Calculated properties

ordered GeS0.5Se0.5 (space group No. 11), 2D sheet, 1-layer by HSE06@PBE => E_vac − E_CBM 3.10 eV
LaAsO3 (space group P21/m), (001) surface, 6.1 Å film by PBE => E_vac − E_CBM 1.98 eV